Simulation summary

Task: estimate the PBE0-D3(BJ) result for the gas-phase reaction TiBr(NMe2)3 → Ti(NMe2)3 + Br.
Answer: r(Ti-Br), leaving ligand, reactant geometry 2.431 Å, total WMBO to the leaving ligand 0.74, relaxed force constant of the dissociating bond 154 N/m, QTAIM charge of the leaving ligand in the reactant -0.68 e and vertical electronic dissociation energy (unrelaxed fragments) 462 kJ mol⁻¹

Task: estimate the HSE result for a C–P defect pair (C_Si–P_Si) in β-Si3N4 (in its lowest form at each charge) (remark: not checked against measurements).
Answer: acceptor level (0/-) above Ev 3.79 eV, d(ET − EV)/dp, 0/-1 level 12 meV/GPa and pressure coefficient of the depth of the (0/-1) charge transition level below the conduction band edge 2 meV/GPa

Q: What does optB88-vdW//rev-vdW-DF2 give for the reaction Ir(acac)2* → Ir(acac)* + acac* on Al/Ir-terminated IrAl(110) (acac: acetylacetonate) (remark: this method puts whole depositions too far uphill)?
A: The reaction energy with each species adsorbed separately is -0.25 eV.

Q: What does HSE06 ΔSCF on r²SCAN+rVV10 geometries give for a C atom (bonded to 3 H and N; one of 6 alike) of intact adsorbed HfCp(NMe2)3 on hydroxyl-covered monoclinic HfO2(-111) with OH densities of 2.3 nm⁻² (terminal) and 2.3 nm⁻² (bridging) (coverage 0.76 per nm²) (remark: not checked against measurements)?
A: The shift in C 1s core-electron binding energy (CEBE) from C coordinated to 3 H and one N in an isolated HfCp(NMe2)3 molecule is -0.06 eV.

Task: estimate the HSE06 ΔSCF result for an O atom (bonded to 3 Hf at 2.05 to 2.29 Å; 2.8 Å from the defect's centre; 1.7 Å into the amorphous HfO2 from the interface) at Ti on Hf's site (charge -3; spin moment 1 μB; at the interface) in a stack of amorphous HfO2 on an amorphous SiO2 substrate (remark: atoms' shifts narrowly missed their lab check; one small model of the interface; the mean of any spin-split line; includes a wider rearrangement of the stack; atoms move off their sites).
Answer: O 1s XPS peak shift toward higher binding energy from the average position inside the amorphous HfO2 before the defect is introduced -1.05 eV

Task: estimate the r²SCAN+rVV10 result for a C atom (in a molecule with no bond to the surface; bonded to 3 H and N; one of 6 alike) of intact adsorbed HfCp(NMe2)3 on (101)-oriented α-cristobalite SiO2 with a single-silanol surface concentration of 4.9 × 10¹⁴ cm⁻² (coverage 0.61 per nm²).
Answer: minimum C–H bond length 1.09 Å, longest C–H bond length 1.10 Å, r(C-N) 1.45 Å and height relative to the topmost heavy atom of the surface before adsorption 4.9 Å

Q: What does GGA-PBEsol give for magnesium- and zirconium-codoped wurtzite GaN, with 12.5% and 12.5% of cation sites occupied, respectively (stress-free, one quasi-random Ga36Mg6Zr6N48 cell) (remark: not checked against measurements)?
A: The cell parameter a is 3.266 Å and the lattice parameter c is 5.202 Å.

Q: What does GGA-PBEsol give for interstitial C at the asymmetric 48.9° grain boundary (1 -4 0)/(-10 -2 7) (Σ51) in bcc Mo (site ranked 2 of 123 from the most stable by a learned potential, 0.81 solute atoms per nm²) (remark: not checked against measurements)?
A: The E_seg relative to the most stable site in bulk Mo (negative if bound) is -2.26 eV.

Q: What does RPBE + a wind-force scattering model give for the hop of a host Al atom into an adjacent Al vacancy in Al5Mo in R-3c (2.71 Å jump with fractional vector 0.34, 0, 0.08, from the 12c Al site to the 18e Al site) (remark: the same calculation in r2SCAN missed its lab check; the calculated sign isn't robust; its sign is often wrong in transition metals)?
A: The wind effective charge–resistivity product K for current along the hop direction (negative if the atom is pushed with the electrons) is -14 micro-ohm cm.

Q: What does r²SCAN ΔSCF on r²SCAN+rVV10 geometries give for a surface Ni atom (bonded to 4 Si, and to C and Al of the adsorbate; 0.3 Å above the adsorbate-free surface's top heavy atom) beside intact adsorbed AlMe2Cl on clean NiSi(010) (Pnma setting, b the shortest axis) (coverage 0.89 per nm²) (remark: its lab check passed, but had no case like this; the thin slab distorts; the surface is metastable, as it has a lower form; at best metastable, as a reacted form is lower)?
A: The EB(Ni 2p3/2) − EB(substrate Ni 2p3/2) is -0.61 eV, the initial-state term of ΔEB(Ni 2p3/2) relative to the substrate line is -0.62 eV and the screening component of the substrate-referenced nickel 2p3/2 binding-energy shift is 0.01 eV.

Q: What does rev-vdW-DF2 give for the reaction CoH(PF3)4(g) + 2 SiHCl3(g) → CoSi(s) + SiCl4(g) + 4 PF3(g) + 1/2 H2(g) + 2 HCl(g) (remark: this method missed its lab check, putting depositions too far uphill)?
A: The ZPE-uncorrected reaction energy (electronic energies only) is 2.38 eV, the Gibbs free energy of reaction at 200 °C and 1 bar partial pressure of each gas is -1.06 eV, the Gibbs free energy of reaction at 300 °C and 1 bar partial pressure of each gas is -1.71 eV and the Gibbs free energy of reaction at 400 °C and 1 bar partial pressure of each gas is -2.34 eV.

Q: What does HSE give for V_O in a-In-Ga-Zn-O (In:Ga:Zn = 1:1:2) (162-atom sample no. 5, Fermi level at the conduction band minimum, against ½O2) (remark: a learned potential made the glass; not checked against measurements)?
A: The lowest defect formation energy over all sites, charge state +2 is 2.83 eV and the lowest defect formation energy over all sites, charge state 0 is 2.48 eV.